Calculated properties

compound	symmetry	functional	remark	highest phonon wavenumber at q = 0 (without LO–TO splitting) [cm-1]
YCu4Zn2	I4/mmm	PBEsol	without LO-TO splitting	278
MgCd2SSe2	Imm2	PET-MAD-S 1.6 (machine-learned potential)	without LO-TO splitting	330
Cs2OsO2Cl4	I4/mmm	MACE-MPA-0 (machine-learned potential)	without LO-TO splitting	866
Cs2NaScH6	Fm-3m	PET-MAD-S 1.6 (machine-learned potential)	without LO-TO splitting	1319
Au2Ni3Sn2	R-3m	PBEsol	without LO-TO splitting	239
Ca2LuSbO6	R-3	MACE-MPA-0 (machine-learned potential)	without LO-TO splitting	711
Nb6C5N	P-31m	PBEsol	without LO-TO splitting	730
CaFeNiAs2	I-4m2	PET-OMat-S (machine-learned potential)	not the ground state; without LO-TO splitting	266
Rh4Ni3Ge	I4/mmm	PBEsol	without LO-TO splitting	269
Cd2HgSe2Te	Imm2	PBEsol	without LO-TO splitting	177
Sc2TiMnSi2	P-4m2	PBEsol	without LO-TO splitting	382
BaCuBSe3	C2/m	r2SCAN	without LO-TO splitting	753
CsFeGaF6	P312	PBEsol	without LO-TO splitting	492
AuAgCuIn	P3m1	PBEsol	without LO-TO splitting	204
Mo3S2Se3Te	Cm	rVV10	without LO-TO splitting	390
TaWMo2	Imm2	SevenNet-l3i5 (machine-learned potential)	without LO-TO splitting	222
Mo5Ag	C2/m	EAM (force field)	without LO-TO splitting	266
Mn2Fe3Co2	C2/m	MEAM (force field)	without LO-TO splitting	294
SrGeF6	R-3m	PET-MAD-S 1.6 (machine-learned potential)	without LO-TO splitting	638
Mn2Fe5Co	R3m	PBEsol	without LO-TO splitting	300
CdSiSb2	I-42d	PBEsol	without LO-TO splitting	330
Ca2Pt2Pd2P3	I-4m2	PET-MAD-S 1.6 (machine-learned potential)	without LO-TO splitting	387
MgCo4Ga3	R-3m	PBEsol	without LO-TO splitting	362
MnGeCl4	C2/m	LDA	without LO-TO splitting	251
Sc4ZrAg5	P4/mmm	PBEsol	without LO-TO splitting	221
Mg4La5Al	P4/mmm	PET-OMat-S (machine-learned potential)	without LO-TO splitting	194
TaAsTe	Immm	PET-OMAD-S (machine-learned potential)	without LO-TO splitting	243
Zr3VIn2C2	P3m1	MACE-MPA-0 (machine-learned potential)	without LO-TO splitting	485
Sr4ZnIn3	P4/mmm	PBEsol	without LO-TO splitting	117
ordered Mg0.5Cd0.5S0.75Te0.25	P3m1	PET-OMat-S (machine-learned potential)	without LO-TO splitting	337
La3As2S	Immm	PET-OMat-S (machine-learned potential)	without LO-TO splitting	209
VNbO4	Pmma	PBEsol	without LO-TO splitting	791